Calculated properties

At the r²SCAN level, Co6MgP4 (space group No. 187) (under uniaxial strain of +1% in the [0001] direction) shows a calculated bandgap of 0.00 eV.
At the MACE-MPA-0 (machine-learned potential) level, AlAs2In5P4 (space group No. 156) shows an incompressibility of 63 GPa.
At the GGA-PBE level, Hf2Si10W3 (space group No. 12) (remark: doubtful: it includes the strain energy of another functional's geometry) shows a formation enthalpy of -0.30 eV atom⁻¹.
According to GGA-PBEsol, Ga3AlSb4 (space group Pmm2) (-0.75% uniaxial strain along [010]) has a first-shell Sb bond distance (max.) of 2.662 angstrom and a mean transverse strain ε_trans of 0.192 %.